DFT results

crystal	space group	method	remark	heat of formation [eV atom⁻¹]
Li5NCl2	R-3m	rVV10	doubtful: it includes the strain energy of another functional's geometry	-1.3
SnPb2SiO8	P2/m	LDA	doubtful: it includes the strain energy of another functional's geometry	-1.7
Cu2ZnSiS3Se	Cm	PBEsol	-	-0.5
Be3Cd3SeTe5	P3m1	LDA	-	-0.3
ordered MgS0.25Te0.75	Amm2	TM	-	-1.0
Cd4SbAsBr2	I-4	PET-OMat-S (machine-learned potential)	-	-0.4
SnHfS4	R3m	rVV10	-	-0.8
NbRuCu2	P4/mmm	PET-MAD-S 1.6 (machine-learned potential)	-	0.0